Q: What does LC-ωPBE-D3(BJ)/SMD//B3LYP-D4 with no outer waters give for the aqueous conversion of [Co(C6H12NO4)(H2O)2]⁺ (distorted octahedral, quartet, ligand bound by 2 alcohol OH, 1 amine N and 1 carboxyl O, protonated at coordinated alcohol O ×2) to [Co(C6H12NO4)(H2O)3]⁺ (octahedral, quartet, ligand bound by 1 alcohol OH, 1 amine N and 1 carboxyl O, protonated at alcohol O and coordinated alcohol O) (balanced by liquid water; ligand, in any protonation state: bicinate) (remark: not checked against measurements)?
A: The standard Gibbs energy change at 25 °C is 27.3 kJ/mol.

Q: What does GGA-PBEsol give for Ta substituting for Ir at the Σ5 (310)[001] symmetric tilt grain boundary in CsCl-type IrAl (one solute atom per 0.85 nm²) (remark: not checked against measurements)?
A: The Rice-Wang change in the work of separation per solute atom (negative if embrittling) (solute at its most stable site on either fracture surface) is 0.16 eV.

Task: estimate the r²SCAN+rVV10 result for a shorted capacitor of tetragonal (P4mm) PbZr0.5Ti0.5O3 (001) between SrO-ended SrVO3(001) electrodes (17 cation planes thick, ending in (Zr,Ti)O2, ordered alloy, cubic perovskite SrVO3 strained to fit the film, abrupt single-domain model, planes counted from the interface that the polarization points away from) (remark: not checked against measurements).
Answer: density of states at the Fermi level in cation plane 1 0.00078 per eV per cation, density of states at the Fermi level in cation plane 2 8e-05 per eV per cation, density of states at the Fermi level in cation plane 3 1.2e-05 per eV per cation, density of states at the Fermi level in cation plane 4 1.9e-06 per eV per cation, density of states at the Fermi level in cation plane 5 4.9e-07 per eV per cation and density of states at the Fermi level in cation plane 6 4.8e-08 per eV per cation

Task: estimate the HSE result for the germanium-oxygen pair (Ge<sub>La</sub>–O<sub>i</sub>) in hexagonal lanthanum sesquioxide in P-3m1 (energetically preferred configuration in each charge state) (remark: not checked against measurements).
Answer: relaxation volume (charge -1, Fermi level at the valence band top) 8.7 Å³, relaxation volume (charge -1, Fermi level at the conduction band bottom) 7.9 Å³, slope of the formation energy with tensile biaxial strain in the (001) plane (charge -1, Fermi level at the valence band top) 78 meV/%, slope of the formation energy with tensile strain under uniaxial stress along [100] (charge -1, Fermi level at the valence band top, minimum over orientations) 4 meV/% and slope of the formation energy with tensile strain under uniaxial stress along [100] (charge -1, Fermi level at the valence band top, maximum over orientations) 18 meV/%

Task: estimate the G₀W₀@r²SCAN + r²SCAN relaxation energies result for erbium on the silicon site (Er<sub>Si</sub>) in zircon (ZrSiO<sub>4</sub>) (remark: the carriers may be the host's own; a charge may not be stable; the host's gap may be too narrow; the carriers probably lie mostly on the host's atoms; not converged with the cell's size; not checked against measurements; 4f levels left out).
Answer: transition level above valence band (+3/+2) 0.76 eV

Q: What does r²SCAN+rVV10 give for the band of the skeletal bend at C bonded to three C and Ru (mixed with the C-C stretch of CH2 bonded to two C; skeletal bend at CH bonded to two C and Ru; the lower in wavenumber of 2 such; one mode per cell) at the reacting site after the step Ru(EtCp)2 → C14H17Ru* + H* (Ru(EtCp)2 dissociates at a C-H bond of an ethyl's CH3) on bare (111)-oriented Ir (1.0 nm² supercell) (remark: the product may have lower forms)?
A: The share of the named motion in the band is 27 %.

Task: estimate the r²SCAN on PBEsol geometries result for I randomly substituted for Rh in elemental rhodium in Fm-3m (defect-to-lattice-site ratio 5.8:100).
Answer: rough share of the projected density of states at the Fermi level (on Rh) 99 % and rough share of the projected density of states at the Fermi level (on I) 1 %

Task: estimate the GGA-PBEsol result for the band of the Mo-O stretch of O bonded to three Hf and Mo (mixed with the Mo-O stretch of OH bonded to Hf and Mo; Hf-O stretch of O bonded to three Hf and Mo; one mode per cell) at the reacting site after the step O-MoF5* + H2O → O-MoF4(OH)* + HF (earlier: MoF6 binds at O-H and loses F as HF) on hydroxylated monoclinic HfO2(-111), with 2.3 terminal OH and 2.3 bridging OH per nm² (1.3 nm² cell) (remark: other bonds also changed, which the equation doesn't show; the product may have lower forms).
Answer: mean length of the stretching bonds 2.031 Å